Mg interstitial in a-SiOCN with 11% H, electron chemical potential at midgap
functional: r²SCAN
remark: not checked against measurements; the glass is a bond-switching model; no lower charge was tried
stable charge state q: 0.00 e

bare GaN(10-10), surface Ga atom (bonded to 3 N, and to Cl of the adsorbate; level with the adsorbate-free surface's top heavy atom) beside reacted HCl (split into Cl (on Ga) and H (on N)), coverage 1.01 per nm²
functional: PBEsol ΔSCF on r2SCAN+rVV10 geometries
remark: its lab check passed, but had no case like this; its calibration, in a metal, may not carry over; other products may be lower
EB(Ga 2p3/2) (adsorbate-free surface E_vac = 0, calibrated to one experimental line): 1122.03 eV

the first transition state in the aqueous oxidation of the Si-H bond of SiH2(OH)-H by peracetic acid, 3 further explicit waters, etchant at 1 mol/L, multistep oxidation; at this point: Si-O forms and 2 H transfers
functional: B3LYP-D4/C-PCM
Si–H(leaving group) distance: 1.488 angstrom
magnitude of the imaginary vibrational frequency: 556 1/cm
Si-O distance (forming bond): 1.980 angstrom
angle θ between the incipient bond and the bond to the leaving group (LG): 78 degrees

one O2 molecule on free-standing graphene with a six-atom hole (one ring)
functional: HSE06-D3(BJ) on r2SCAN+rVV10 geometries
remark: r2SCAN+rVV10 missed its lab check on the few such cases measured; one such state, which may not be the lowest
energy relative to the free gas, dissociated and chemisorbed: -9.30 eV

cubic AlRu (No. 221), I_{i}, minimum-energy configuration, I uptake from I2 gas
functional: PBEsol on rescaled r2SCAN geometries
remark: not checked against measurements; the lowest interstitial has a host atom off its site, which may take a high barrier to reach; the small cell strains the interstitial, raising its energy
E_sol (no ZPE): 7.76 eV
zero-point-corrected dissolution energy (zero-point term from r²SCAN): 7.79 eV

α-Al2O3 (R-3c), Hf on Al's site next to Hf on Al's site, charge +1, spin 1/2, about D3 symmetry, nucleus: Hf with 6 O at 2.01 to 2.15 Å, part of the defect and with the most spin, mean of 2 alike
functional: HSE06
remark: hardly checked against measurements for such a metal; the orbital term is left out, and may be large; the isotropic part lacks core polarization
hafnium-177 hyperfine interaction tensor eigenvalue closest to zero: 14.8 MHz
¹⁷⁷Hf principal hyperfine coupling constant (middle by magnitude): 14.8 MHz
largest-magnitude principal value of the ¹⁷⁷Hf hyperfine tensor: 30.5 MHz

amorphous In-Ga-Zn oxide (In:Ga:Zn = 3:1:1), In atom (bonded to 6 O; 3.72 Å from the defect) at an O vacancy holding one H (charge +1; as H on metal; the missing O was bonded to 4 In; nearest metals In at 2.1 Å, In at 2.3 Å, In at 2.3 Å, In at 2.5 Å and In at 3.1 Å)
functional: r²SCAN
remark: such values missed their lab check, which had only other elements; a learned potential made the glass
indium-115 quadrupolar coupling C_Q: -133 MHz
electric field gradient asymmetry parameter: 0.62

amorphous In-Ga-O with In:Ga = 2:1, H atom (neighbours In at 1.79 Å (which has 5 O), In at 1.84 Å (5 O); nearest O at 2.24 and 2.60 Å) at an O vacancy holding one H (charge -1; as H on metal; the missing O was bonded to 2 In and 1 Ga; nearest metals Ga at 1.6 Å, In at 1.9 Å, In at 2.4 Å, In at 3.1 Å and Ga at 3.1 Å)
functional: HSE06 on r2SCAN geometries
remark: such values missed their lab check, which had only other elements; a learned potential made the glass; metals trap two of the electrons, and in HSE06 such forms are almost never as stable as charge +1
²H quadrupolar coupling constant (C_Q): 0.068 MHz
electric field gradient asymmetry parameter: 0.33

BAs (space group F-43m) doped with 5.7×10²⁰ cm⁻³ Te occupying 1.56% of the As sublattice, periodically doped with neutral impurities, r2SCAN cell parameters from before doping, excluding SOC
functional: r²SCAN
remark: not checked against measurements
εF − εc for rigid undoped-host bands at matched electron concentration: 0.199 eV
g(EF) of the undoped host in the rigid-band model at equal electron concentration: 4.6e+21 per eV per cm³

acetylacetone (enol) adsorbed on β-Si3N4(10-10) with 4.5 NH2 and 4.5 NH per nm², undissociated, 0.76 molecules/nm²
functional: r2SCAN+rVV10
remark: not checked against measurements; at best metastable, as a reacted form is lower in r2SCAN+rVV10
Ead (negative values indicate attraction to the surface): -0.84 eV

reaction Ti(CH3)* + H* → Ti* + CH4* on Si/Ti-terminated C54-TiSi2(131) (axes a < b < c)
functional: r2SCAN+rVV10//rev-vdW-DF2
remark: this method puts whole depositions too far uphill
reaction energy for separately adsorbed reactants and products: 0.13 eV

gas-phase dissociative ionization e⁻ + GaH2(SMe) → GaH2 + SMe⁺ (rearranged) + 2 e⁻
functional: CCSD(T)//ωB97X-D3(BJ)
remark: not checked against measurements
thermochemical threshold at 0 K: 11.46 eV

wurtzite AlN (No. 186), (Si_{Al}–Ti_{Al}) defect complex, charge -1, spin 3/2, about C1 symmetry, nucleus: Al with 4 N at 1.80 to 1.90 Å, 3.19 Å from the atom with the most spin
functional: HSE06
remark: the isotropic part lacks core polarization
smallest-magnitude principal component of A(²⁷Al): 13.9 MHz
intermediate-magnitude principal component of A(²⁷Al): 14.1 MHz
principal ²⁷Al hyperfine coupling of largest magnitude: 16.4 MHz

gas-phase ion-pair formation e⁻ + Cr(CO)4(CNMe) → Cr(CO)4⁺ + CNMe⁻ (as loosely held pieces) + e⁻, CNMe: methyl isocyanide
functional: B2GP-PLYP-D3(BJ)//ωB97X-D3(BJ)
remark: not checked against measurements; a ground state's spin is unsure
thermochemical threshold at 0 K: 10.18 eV

cyclo[CH(SiI)CHCHCHCH]/tetragonal MoSi2(110), Mo/Si termination
functional: r2SCAN+rVV10//rev-vdW-DF2
remark: the same calculation in rev-vdW-DF2 missed its lab check; some starts fell apart, so it may be short-lived
reaction energy of formation from gaseous HI, SiH4, CH4 and H2: 3.38 eV

hexagonal TaSi2 (No. 180), interstitial H diffusion, (001) in-plane diffusion, the slowest direction, tunnelling not included
functional: r2SCAN+rVV10 + harmonic transition-state theory on rescaled r2SCAN geometries and vibrations
remark: not checked against measurements
log10 of the diffusion coefficient in m²/s at 100 °C: -13.0
log10 of the diffusion coefficient in m²/s at 400 °C: -10.0
log10 of the diffusion coefficient in m²/s at 800 °C: -8.7
Arrhenius activation energy Ea of diffusion at 400 °C: 0.48 eV
common logarithm of the diffusion frequency factor D₀ in m²/s at 400 °C: -6.4

the reaction Cu(hfac)(cod)* → Cu(hfac)* + cod* on Al-terminated θ-CuAl2(001) precovered with 3.8 C2H5 per nm², 1.83 nm² cell, cod: 1,5-cyclooctadiene, hfac: hexafluoroacetylacetonate
functional: RPBE//rev-vdW-DF2
remark: the layer rearranges into a higher form than its reference, and a lower one may exist; an adsorbed state may be short-lived; it may split as it lands; the surface itself rearranges; further bonds break past the saddle; the reactant is unbound in this method, so this means little
energy barrier for the surface reaction from the adsorbed initial state: 0.41 eV

layered hexagonal (held flat) ZnO with Na on 8.33% of the cation sites and Sc on 8.33% of the cation sites, stress-free, one quasi-random Zn40Na4Sc4O48 cell
functional: r2SCAN+rVV10
ECN of Zn: 4.4
mean bond distance of Zn to its bonded neighbours: 2.028 angstrom
ECN of Na: 4.8
mean bond distance of Na to its bonded neighbours: 2.218 angstrom
ECN of Sc: 4.8
mean bond distance of Sc to its bonded neighbours: 2.043 angstrom

diamond-cubic Ge, Pd_{Ge}, net magnetization 0 μB (q = 0), 1 μB (q = -1)
functional: DD-r2SCAN + one-dimensional multiphonon theory with HSE06 coupling
remark: the spin is unsure; from an extrapolated curve; other routes probably dominate; such values missed their lab check badly, and real capture can be far faster
σp(T = 300 K) for direct multiphonon capture of a hole at a defect of charge -1: 5.2e-19 cm²

the reaction SiN(CH3)2* + H* → HN(CH3)2* + Si* on Si-terminated ZrSi2(021) (axes c < a < b)
functional: r2SCAN+rVV10//rev-vdW-DF2
remark: the same calculation in rev-vdW-DF2 missed its lab check; the saddle is only one stage's, and another may be higher; DFT didn't follow the whole path
activation energy relative to the separately adsorbed reactants: 1.89 eV

cubic GaAs, Sn_{As}, net magnetization 1 μB (q = 0), 0 μB (q = -1)
functional: DD-r2SCAN
mass-weighted displacement ΔQ between charge states 0 and -1: 1.65 amu^½ Å
largest single-atom relaxation between charge states 0 and -1: 0.08 angstrom

amorphous oxide with a metal composition of In:Ga:Zn = 1:3:2, Zn atom (bonded to 3 O; to 4 O without the defect; 1.55 Å from the defect) at an O vacancy (charge 0; the missing O was bonded to 2 Ga and 2 Zn; nearest metals Zn at 1.5 Å, Ga at 1.5 Å, Zn at 2.3 Å, Ga at 2.3 Å and Ga at 3.5 Å)
functional: r²SCAN
remark: such values missed their lab check; a learned potential made the glass; the sign means little, as η is near 1
C_Q(⁶⁷Zn): 19.1 MHz
electric field gradient asymmetry parameter: 0.91

Zn2SnO4 (P4122) doped with 3.1×10^21 cm^-3 Mo on Zn sites (12.5% substitution), dopants: neutral and periodic, site neighbors: 6 O, lattice: undoped r2SCAN, SOC: off
functional: r²SCAN
remark: the same calculation in HSE06 missed its lab check
calculated bandgap shift of the undoped host with the same number of added electrons and a uniform compensating background: -0.042 eV
blue shift of the absorption edge of the undoped host at the same electron concentration in jellium: 1.892 eV
electron optical effective mass (undoped host, same electron concentration, jellium background): 0.585 m0
bare plasma frequency ωp of the dopant-free host with equally many electrons in jellium: 2.70 eV

cluster of 4 Bi atoms on a single layer of 1T-PtSe2, best structure from the search, no reaction with the substrate
functional: r2SCAN+rVV10
remark: this method missed its lab check
cluster binding energy per atom vs. separated adatoms on the surface (positive = bound): 1.53 eV
E_(N−1) + E1 − EN (adsorbed clusters and isolated adatom): 2.58 eV
Eb = (E_slab + n E_atom − E_cluster/slab)/n: 2.15 eV
splitting energy into 2-atom + 2-atom adsorbed clusters: 2.83 eV

elementary step Mo((CH3)3CN)2Cl2* → Mo(CH3C(CH2)(CH3)N)((CH3)3CN)Cl2* + H* on an Cl-precovered (6.8 nm⁻²) Mo(110) slab, supercell area of 1.75 nm²
functional: RPBE//rev-vdW-DF2
TS energy vs. gas-phase reactant: 3.48 eV
transition-state destabilization relative to the clean surface, both energies referenced to the gas (positive = less stable): 4.94 eV

amorphous Ga-Zn-O with Ga:Zn = 2:1, O atom (bonded to 3 Ga; 3.16 Å from the defect) at interstitial H (charge -1; as a hydroxyl; nearest metals Ga at 2.5 Å, Zn at 2.6 Å, Ga at 2.7 Å, Zn at 2.7 Å and Zn at 2.9 Å)
functional: r²SCAN
remark: not checked against measurements; a learned potential made the glass; metals trap two of the electrons; includes a lasting rearrangement of the glass; without the cell's charged background, about 0.2 eV higher per unit of positive charge; with the core hole its sign may differ
initial-state oxygen 1s core-electron binding energy minus its mean value in the film without defects: 0.31 eV
O 1s binding energy shift without final-state effects, relative to the same atom in the absence of the defect: -0.49 eV

uncovered (10-10) surface of hexagonal wurtzite-type ZnO, ordered monolayer of the sulfonic acid C10H5F17O3S (R-SO3H → RSO3* + H*, R = 1H,1H,2H,2H-perfluorodecyl, H* on a surface anion)
functional: BEEF-vdW on rev-vdW-DF2 geometries
remark: this kind of calculation missed its lab check
surface density that minimises the energy per adsorbed molecule (1.99, 2.39 and 2.98 compared): 2.98 molecules/nm²

gaseous Ta(NtBu)(OH), name: (tert-butylimido)(hydroxo)tantalum
functional: G0W0@ωB97X-D3(BJ)//ωB97X-D3(BJ)
remark: not checked against measurements; spin-contaminated
ionisation energy of occupied level 1, counted from the highest, degenerate levels grouped: 6.8 eV
ionisation energy of occupied level 2, counted from the highest, degenerate levels grouped: 9.5 eV
ionisation energy of occupied level 3, counted from the highest, degenerate levels grouped: 12.2 eV
ionisation energy of occupied level 4, counted from the highest, degenerate levels grouped: 12.3 eV
ionisation energy of occupied level 5, counted from the highest, degenerate levels grouped: 12.7 eV
ionisation energy of occupied level 6, counted from the highest, degenerate levels grouped: 13.0 eV

rutile TiO2 with 1 Ti replaced by Gd and 1 O by F in a supercell of 16 formula units, most stable of the configurations tested, unstressed, monoclinic Cm, axes as in ideal rutile with a ≤ b
functional: GGA-PBEsol
remark: the same calculation in r2SCAN+rVV10 missed its lab check; the rutile cell can't hold a distortion that may lower it; the cell is polar, so this may be a frozen ferroelectric's response; undoped rutile TiO2 comes out much too soft
soft-mode frequency (E ∥ a): 53 1/cm
frequency of the b-polarised soft phonon: 53 1/cm
soft-mode wavenumber along c: 61 1/cm
soft-mode fraction of the ionic dielectric constant along a: 0.18
fractional soft-mode contribution to ε_ion along b: 0.15
c-axis soft-mode contribution normalized to the c-axis ionic dielectric constant: 0.42

Zn on Hf's site near the interface of amorphous HfO2 on amorphous InGa3Zn2O8, 0.9 Å into the amorphous HfO2 from interface 2, at a site bonded to 6 O, Fermi level at the VBM of amorphous InGa3Zn2O8, against hcp Zn and hcp Hf
functional: HSE06
remark: one site in one model; a hybrid's energy for a metal is a doubtful reference; not checked against measurements
formation energy for a defect charge of 0: 8.38 eV
formation energy for a defect charge of -1: 10.43 eV
formation energy for a defect charge of -2: 11.76 eV

cubic Y2O3, Al_{Y}, charge -1, spin 1/2, on the Y site with 6 O at a mean 2.28 Å, about C1 symmetry, nucleus: O with 4 Y at 2.21 to 2.37 Å, 2.37 Å from the atom with the most spin
functional: DD-PBE0 on HSE06 geometries
¹⁷O A_iso: -16.4 MHz
anisotropic ¹⁷O hyperfine coupling constant b (A∥ = a + 2b): -2.86 MHz
¹⁷O quadrupole coupling constant: -0.85 MHz
N↑ − N↓ in the atom's Voronoi cell: 0.057 electrons

zinc-blende BN, (Si_{B}–Si_{B}) defect complex, most stable geometry for each charge state
functional: r²SCAN
remark: the pair may not be bound; not checked against measurements
defect relaxation volume in charge state +2 at EF = E_VBM: 14.2 Å3
relaxation volume for q = +2, EF at the CBM: 15.3 Å3
min. slope of formation energy vs. (001) biaxial tensile strain across orientational variants of the defect, q = +2, EF = VBM: -547 meV/%
upper bound over defect orientations of the formation energy change per unit tensile biaxial strain in the (001) plane, charge +2, Fermi level at VBM: -543 meV/%
strain derivative of the defect formation energy for uniaxial stress along [110] (tensile strain positive), charge state +2, EF at the VBM, minimum over defect orientations: -275 meV/%
upper limit over orientations of the formation energy vs. tensile strain slope, uniaxial stress along [110], charge +2, Fermi energy at the valence band edge: -271 meV/%